{"compound": "Sb-doped zinc-blende GaN (16.7% of cations replaced)", "system": "stress-free, one quasi-random Ga40Sb8N48 cell", "method": "r²SCAN+rVV10", "effective coordination number of Ga": 4.0, "mean bond length of Ga [Å]": 1.959, "effective coordination number of Sb": 3.4, "mean bond length of Sb [Å]": 2.153, "effective coordination number of N": 3.7, "mean bond length of N [Å]": 1.972}
{"compound": "layered hexagonal (held flat) GaN with Ca on 16.7% of the cation sites and Nb on 8.33% of the cation sites", "system": "stress-free, one quasi-random Ga36Ca8Nb4N48 cell", "method": "r²SCAN+rVV10", "effective coordination number of Ga": 3.8, "mean bond length of Ga [Å]": 1.982, "effective coordination number of Ca": 4.8, "mean bond length of Ca [Å]": 2.278, "effective coordination number of Nb": 4.0, "mean bond length of Nb [Å]": 1.997}
{"compound": "zinc-blende-type GaN alloyed with Sr and Ti at cation fractions of 4.17% and 4.17%, respectively", "system": "stress-free, one quasi-random Ga44Sr2Ti2N48 cell", "method": "r²SCAN+rVV10", "effective coordination number of Ga": 4.0, "mean bond length of Ga [Å]": 1.950, "effective coordination number of Ti": 3.9, "mean bond length of Ti [Å]": 1.927, "effective coordination number of Sr": 4.0, "mean bond length of Sr [Å]": 2.333}
{"compound": "layered hexagonal (held flat) GaN with Mg on 16.7% of the cation sites and Si on 16.7% of the cation sites", "system": "clamped to the wurtzite phase's (0001) plane at 0% biaxial strain, one quasi-random Ga32Mg8Si8N48 cell", "method": "r²SCAN+rVV10", "effective coordination number of Ga": 3.2, "mean bond length of Ga [Å]": 1.856, "effective coordination number of Mg": 3.7, "mean bond length of Mg [Å]": 1.980, "effective coordination number of Si": 3.4, "mean bond length of Si [Å]": 1.724}
{"compound": "Be/Si co-doped rocksalt GaN with 16.7% Be and 16.7% Si on the cation sites", "system": "stress-free, one quasi-random Ga32Be8Si8N48 cell", "method": "r²SCAN+rVV10", "effective coordination number of Ga": 5.6, "mean bond length of Ga [Å]": 2.075, "effective coordination number of Si": 5.5, "mean bond length of Si [Å]": 1.913, "effective coordination number of Be": 3.0, "mean bond length of Be [Å]": 1.704}
{"compound": "zinc-blende-type GaN alloyed with Mg and Sn at cation fractions of 8.33% and 8.33%, respectively", "system": "stress-free, one quasi-random Ga40Mg4Sn4N48 cell", "method": "r²SCAN+rVV10", "effective coordination number of Ga": 4.0, "mean bond length of Ga [Å]": 1.949, "effective coordination number of Sn": 4.0, "mean bond length of Sn [Å]": 2.052, "effective coordination number of Mg": 4.0, "mean bond length of Mg [Å]": 2.043}
{"compound": "layered hexagonal (held flat) GaN with Li on 8.33% of the cation sites and Ti on 16.7% of the cation sites", "system": "stress-free, one quasi-random Ga36Ti8Li4N48 cell", "method": "r²SCAN+rVV10", "effective coordination number of Ga": 3.9, "mean bond length of Ga [Å]": 1.965, "effective coordination number of Ti": 4.2, "mean bond length of Ti [Å]": 1.970, "effective coordination number of Li": 4.3, "mean bond length of Li [Å]": 2.073}
{"compound": "layered hexagonal (held flat) GaN with Sr on 12.5% of the cation sites and Zr on 12.5% of the cation sites", "system": "stress-free, one quasi-random Ga36Sr6Zr6N48 cell", "method": "r²SCAN+rVV10", "effective coordination number of Ga": 3.6, "mean bond length of Ga [Å]": 1.968, "effective coordination number of Zr": 4.5, "mean bond length of Zr [Å]": 2.121, "effective coordination number of Sr": 4.7, "mean bond length of Sr [Å]": 2.407}